## RhPt in #123, (110) face, 11.6 Å film
DFT (PBE) results
work function Φ: 5.44 eV

## MnTe (manganese(II) telluride) in #194, (11-20) face, 6.2 Å film
PET-OMat-S (machine-learned potential) results
remark: not the ground state
surface energy γ: 0.48 J/m²

## Ti2GaSi, (010) film, about 10 Å thick (on the ordered crystal's own axes), with Al for the outermost Ga
DFT-LDA results
density of states N(E) averaged over approximately E$_{F}$ ± 0.2 eV: 1.034 states/eV per atom
near-E$_{F}$ spin polarization: -1.05 %
max. atomic spin moment m$_{s}$: 0.654 Bohr magnetons

## CaAg in #63, (001) face, 13.7 Å film
DFT-LDA results
density of states N(E) averaged over approximately E$_{F}$ ± 0.2 eV: 0.623 states/eV per atom

## Co2Ni3Al5 in Cmmm, neutral Al-on-Ni antisite (site 1 of 2), 40-atom cell, from the pure elements
r2SCAN+rVV10 results
remark: doubtful: it includes the strain energy of another functional's geometry
defect formation enthalpy ΔH$_{f}$: 1.62 eV

## Li$_{2}$Sr$_{6}$SbAsO$_{12}$ in #148
MACE-MPA-0 (machine-learned potential) results
E$_{form}$: -2.51 eV atom⁻¹

## Ge$_{2}$Bi$_{2}$Se$_{5}$ in #164
PBE0@PBE results
remark: doubtful: the k-mesh, or the interpolation on it, may be too coarse
calculated lowest direct bandgap: 1.348 eV

## Zn2SSe in P3m1, (11-20) surface, 5.8 Å film
BLYP+D3 results
remark: doubtful: it includes the strain energy of another functional's geometry
surface energy γ: 0.80 J/m²

## Ca$_{4}$SnPbO$_{8}$ in #10
DFT (PBE) results
remark: doubtful
hole effective mass m$_{h}$* harmonically averaged over directions: 2.504 m_0

## manganese aluminum boride MAB phase
DFT (PBEsol) results
E$_{form}$: -0.53 eV atom⁻¹

## B1 lutetium monosulfide, (001) face, 10.6 Å film
DFT (PBEsol) results
work function Φ: 2.53 eV

## Ti$_{4}$C$_{3}$N in #166, neutral V$_\text{C}$ center (site 2 of 2), 32-atom cell, from the pure elements
DFT (PBEsol) results
remark: doubtful: it includes the strain energy of another functional's geometry
defect formation enthalpy ΔH$_{f}$: 1.04 eV